the gas-phase ligand exchange ScCp2Cl + AlH3 → ScHCpCl + AlH2Cp by ωB97X-D3(BJ) -> Sc-H distance (new bond in the first product) 1.81 Å, Sc-H Mayer bond order (new bond in the first product) 0.96, Hirshfeld charge on the Sc in the first product 0.53 e, Al-C distance (new bond in the second product) 2.23 Å, Al-C Mayer bond order (new bond in the second product) 1.88, Hirshfeld charge on the Al in the second product 0.40 e